{"formula": "one rhenium atom on free-standing monolayer 1H-TaS2 with oxygen in place of one sulfur of the upper face", "case": "as adsorbed, bottom-side approach", "xc": "rev-vdW-DF2", "Bader charge of Re [e]": 0.49, "Hirshfeld spin moment of Re [μB]": 0.00, "net spin moment [μB]": 0.0, "shortest Re-S distance [Å]": 2.25, "shortest Re-Ta distance [Å]": 2.37}
{"formula": "Mo3Si (trimolybdenum silicide)", "sg": "Pm-3n, #223", "case": "interstitial Re diffusion", "xc": "r2SCAN meta-GGA", "QTAIM charge of Re in the ground-state configuration [e]": -0.86, "magnetic moment of Re in the lowest-energy state [μB]": 0, "relaxation volume in the lowest-energy state [Å³]": 25.3, "shortest Re-Si distance in the lowest-energy state [Å]": 2.37, "shortest Re-Mo distance in the lowest-energy state [Å]": 2.64}